Computed values

DFT (r2SCAN) predicts that GaRu$_2$V [Fm-3m] has a heat of formation of -0.6 eV per atom.
DFT (r2SCAN) predicts that the (10-10) surface of N$_3$Sc$_4$Tl [P6$_3$/mmc] has a vacuum work function of 3.0 eV.
G0W0 from r2SCAN gives As$_4$BaKZn$_4$ [P4/mmm] a band narrowing at E$_F$ from r2SCAN to G0W0 of -4 %, an occupied band width W$_{occ}$ (G0W0 starting from r²SCAN) of 5.26 eV and a G_0W_0(r²SCAN) QP spectral weight Z at the Fermi energy of 0.671.
DFT (r2SCAN) gives Co$_9$Si$_4$Y [I4/mcm] a volume per atom of 12 Å³/atom.
DFT (r2SCAN) predicts that the (01-12) surface of Tl2Se [P-3m1] (remark: perhaps lowered by a distortion) has a surface formation energy of 0.1 J/m2.
r2SCAN+rVV10 predicts that BaKPSe$_4$ [Pnma] has a bulk modulus B$_0$ of 20 GPa.
r2SCAN+rVV10 predicts that In$_2$S$_3$SeZn [P2/m] has a shear modulus G of 20 GPa and a tensile modulus of 52 GPa.
PBEsol, harmonic gives Al$_{16}$Ru$_7$Zr$_6$ [Fm-3m] (at: X) a lowest zone-centre optic phonon wavenumber calculated with PBEsol (negative when imaginary) of 60 1/cm, a GGA-PBEsol frequency of the top Gamma-point phonon excluding the LO shift of 385 1/cm, a lowest cell-doubling zone-boundary phonon frequency from PBEsol (imaginary frequencies given as negative) of -52 1/cm, a PBEsol minimum phonon frequency ω$_{min}$ (negative if imaginary, otherwise set to 0) of -52 1/cm, a maximum phonon frequency (PBEsol) of 389 1/cm and a PBEsol minimum X-point phonon frequency (imaginary modes listed as negative) of -52 1/cm.
linear response in r2SCAN gives GaNi$_2$Y$_2$ [Immm] a λ$_{ep}$ of 0.39.
hybrid DFT (HSE06) predicts that LaMgO$_6$SrTa [Pc] has a heat of formation of -3.2 eV per atom.
DFT (r2SCAN) predicts that the (041) surface of La$_3$Pd$_2$Sn$_3$ [Cmcm] has a surface formation energy of 0.9 J/m2.
DFT (r2SCAN) predicts that ordered Mg$_{0.25}$Zn$_{0.75}$Se [P-43m] has a net magnetic moment μ of 0.0 Bohr magnetons per atom.
DFT (r2SCAN) predicts that ordered CuIn$_{0.5}$Al$_{0.5}$Se$_{0.5}$S$_{1.5}$ [P1] has a shear modulus G of 30 GPa and a tensile modulus of 80 GPa.
TASK predicts that BaO$_3$Sn$_2$ [C2/c] has a theoretical TASK lowest direct band gap minus fundamental band gap of 0.46 eV.
DFT (r2SCAN) gives the (10-12) surface of Y3As2Te [P-3m1] a vacuum work function of 3.0 eV.
hybrid DFT (HSE06) predicts that CuPt$_2$S$_4$ [P2/m] has a theoretical electronic band gap of 0.9 eV.
r2SCAN+rVV10 predicts that the (110) surface of AgCuGaInTe$_4$ [I-4] has a surface formation energy of 0.4 J/m2.
rev-vdW-DF2 gives La2PoI2 [P-3m1] a heat of formation of -1.4 eV per atom.
r2SCAN+U predicts that O$_{12}$P$_3$Ti$_2$V [R3c] (remark: the magnetic order is undecided) has a maximum local magnetic moment of 2.30 Bohr magnetons, a μ$_{0M}$ of 0.00 T and an energy gain of the FM state over the most stable alternative spin configuration of -23 meV per magnetic atom.
r2SCAN+rVV10 predicts that the (010) surface of Na$_2$O$_4$SiZn [Pc] has a valence band maximum below the vacuum level of 5.4 eV.
DFT (r2SCAN) predicts that the (10-10) surface of Y3PdAl3Si2 [P-62m] has a surface formation energy of 1.2 J/m2.
r2SCAN+rVV10, with independent particles gives Bi4InTe7 [P-3m1] an extinction coefficient κ of the film at a wavelength of 248 nm of 1.88 and a refractive index n of the film at 248 nm of 0.70.
DFT (r2SCAN) predicts that the (0001) surface of AgGa$_2$Li$_2$ [R-3m] has a surface formation energy of 0.6 J/m2.
DFT (r2SCAN) gives the (112) surface of CuIn$_2$Pd$_5$ [P4/mmm] a vacuum work function of 4.6 eV.
Meep, on r2SCAN with the gap of HSE06 predicts that F$_2$Ra [Fm-3m] has an extinction ratio of the wire grid at 193 nm of 0.1 dB and a WGP transmittance at 193 nm of 97 %.
DFT (r2SCAN) predicts that the (112) surface of ordered CuIn$_{0.5}$Ga$_{0.5}$S$_2$ [I-4] (remark: may be polar) has a surface formation energy of 0.7 J/m2.
DFT (r2SCAN) gives CrNi12Si3 [P4/mmm] (remark: the magnetic order is undecided) a net magnetic moment μ of 0.1 Bohr magnetons per atom.
HSE06 with spin-orbit coupling where it matters, at 300 K predicts that AlB$_2$BiO$_6$ [C2] has an electron density-of-states effective mass (HSE06) of 1.63 m0.
r2SCAN+rVV10 predicts that Be$_2$CdSe$_3$ [Cmc2$_1$] has a volume per atom of 20 Å³/atom.
hybrid DFT (HSE06) gives Ca5Au2N4 [P4/ncc] (carriers: electrons) a smallest principal electron effective mass (HSE06, no spin-orbit coupling) of 0.70 m0, an electron effective mass m* along the axis of largest mass (HSE06 hybrid functional, spin-orbit effects excluded) of 3.60 m0, an assured electron DOS mass m$_{de}$ calculated with the HSE06 hybrid functional neglecting spin–orbit coupling of 1.61 m0, an electron Fermi surface complexity factor (HSE06, no SOC) of 2.2, an assured Fermi surface complexity factor for electrons from HSE06 without spin-orbit coupling of 2.2 and a smallest same-k energy spacing of the first and second conduction bands near the band edge in HSE06 without spin-orbit interaction of 0.00 eV.
DFT (r2SCAN) predicts that rhombohedral KDyO2 [R-3m] has a κ$_L$ along the highest-κ direction at 300 K (r2SCAN, BTE) of 11.82 W/m·K.
r2SCAN+rVV10 gives the (01-12) surface of Ge$_2$Te$_3$ [P-3m1] a surface formation energy of 0.4 J/m2.